Computed values

Compound & Space group & System & Method & Mean outward shift of the defect site's first shell of neighbours [Å] & Largest shift of a host atom [Å] \\
\hline
B2 WMo & - & neutral v_W defect, 32-atom supercell & r2SCAN & -0.014 & 0.029 \\
PdAuBi6 & R-3 & neutral Au-on-Pd antisite, 32-atom cell & r2SCAN & 0.099 & 0.104 \\
In5Al2N2P5 & Imm2 & neutral In_Al defect (next to 4 P), 28-atom supercell & r2SCAN & 0.141 & 0.148 \\
Au2Ag2In & R3m & neutral Au_Ag defect (next to 9 Ag and 3 Au), 35-atom supercell & r2SCAN & 0.001 & 0.022 \\
TiNbMo2Al12 & I4/mmm & neutral Nb_Al defect (next to 8 Al and 4 Mo), 32-atom supercell & r2SCAN & 0.032 & 0.088 \\
Ca2AuCuP2 & P-6m2 & neutral Au-on-Ca antisite, 24-atom cell & r2SCAN & 0.027 & 0.231 \\
TaIr5 & Cmmm & neutral Ir-on-Ta antisite, 36-atom cell & r2SCAN & -0.005 & 0.035 \\
Sr2CaPbTe4 & P2/m & neutral v_Pb defect, 32-atom supercell & r2SCAN & 0.034 & 0.099 \\
Ag2Al3 & R-3m & neutral v_Ag defect, 35-atom supercell & r2SCAN & -0.049 & 0.082 \\
Ge2Sb4SeTe7 & Pm & neutral v_Te defect (site 6 of 7), 28-atom supercell & r2SCAN+rVV10 & -0.129 & 0.783 \\
FeSO4 & Pnma & neutral v_O defect (1-fold site), 48-atom supercell & r2SCAN & -0.099 & 0.226 \\
Zr12In3Ga & P4/mmm & neutral v_Zr defect (site 2 of 5), 32-atom supercell & r2SCAN & -0.106 & 0.198 \\
Co2PtNi2Al3 & Cmmm & neutral Ni_Pt defect, 32-atom supercell & r2SCAN & -0.035 & 0.067 \\
Hf3TaNb3C7 & Cm & neutral v_Hf defect (site 3 of 3), 42-atom supercell & r2SCAN & 0.080 & 0.093 \\
SnGe2Si3N8 & R3m & neutral Ge_Si defect, 28-atom supercell & r2SCAN & 0.061 & 0.071 \\
MgSn4Te5 & C2/m & neutral v_Te defect (site 1 of 3), 30-atom supercell & r2SCAN & -0.187 & 0.537 \\
CeTi2O6 & P-31m & neutral v_Ti defect, 27-atom supercell & PBEsol & 0.206 & 0.425 \\
VMoF6 & R-3 & neutral Va_Mo defect, 32-atom supercell & HSE06 & 0.179 & 0.221 \\
FeMn2S4 & Cm & neutral Fe_Mn defect (4-fold site), 28-atom supercell & PBEsol & -0.105 & 0.329 \\
BaO2 & Cmce & neutral v_Ba defect (site 1 of 2), 24-atom supercell & r2SCAN & 0.168 & 0.279 \\
MoIrCo3Ni3 & P-4m2 & neutral v_Mo defect, 32-atom supercell & r2SCAN & -0.035 & 0.079 \\
RbLiPdF6 & P312 & neutral v_F defect, 27-atom supercell & HSE06 & 0.170 & 0.342 \\
Ru2GeSi & Fm-3m & neutral v_Si defect, 32-atom supercell & r2SCAN & 0.074 & 0.100 \\
In3GaTe3S & Cm & neutral Ga-on-S antisite, 32-atom cell & r2SCAN & -0.157 & 1.521 \\